DFT-r2SCAN run on K6Si2O7 (space group P2_1/c, No. 14) finished: m_h at 3° to [001] = 7.9 m₀, m_h* (∥ b) = 9.9 m₀
DFT-r2SCAN run on RuKRb2F6 (space group C2/m, No. 12) finished: m* of holes at 13° from the normal to (100) = 34 m₀
r2SCAN+rVV10 run on C2H5Cd2N5O8S2 (space group P-1, No. 2) finished: hole effective mass m_h* at 10° from [010] = 1.8 m₀, m* of holes at 15° from the normal to (100) = 5.8 m₀
r2SCAN+rVV10 run on UYSe4 (space group C2/m, No. 12) finished: hole effective mass at 5° from the c* axis = 0.64 m₀, m_h* (∥ b) = 2.0 m₀, hole effective mass at 5 degrees from the crystallographic a direction = 2.9 m₀
DFT-r2SCAN run on SrB4S7 (space group Pmn2_1, No. 31) finished: hole eff. mass (c direction) = 1.5 m₀, m_h* (∥ b) = 2.6 m₀, hole effective mass along [100] = 3.6 m₀
r2SCAN+rVV10 run on AlICl6 (space group P2_1, No. 4) finished: hole effective mass along a* = 3.8 m₀, m_h* (∥ b) = 4.4 m₀, hole eff. mass (c direction) = 6.7 m₀
r2SCAN+rVV10 run on ZnBaSe2 (space group Pnma, No. 62) finished: hole effective mass along [100] = 1.1 m₀, hole eff. mass (c direction) = 3.9 m₀, m_h* (∥ b) = 8.1 m₀
r2SCAN+U run on V12Sr16O39 (space group P1, No. 1) finished: hole effective mass along [100] = 1.0 m₀, effective mass of holes at 8° to the ac-plane normal = 3.5 m₀
r2SCAN+rVV10 run on C9H15NO (space group P2_1, No. 4) finished: m_h* (∥ b) = 3.9 m₀, m* of holes at 10° from the normal to (100) = 34 m₀
r2SCAN+U run on CsPbMoF6 (space group Imma) finished: hole effective mass along [100] = 4.5 m₀, hole eff. mass (c direction) = 5.9 m₀, m_h* (∥ b) = 7.8 m₀
DFT-r2SCAN run on CuLi2BrCl2 (space group Cmc2_1, No. 36) finished: hole eff. mass (c direction) = 5.3 m₀, m_h* (∥ b) = 48 m₀
r2SCAN+rVV10 run on CeLi2K2Se4 (space group C2/m, No. 12) finished: hole effective mass along [10−1] = 1.6 m₀, m_h* (∥ b) = 2.5 m₀, hole effective mass at 21° from the c* axis = 3.5 m₀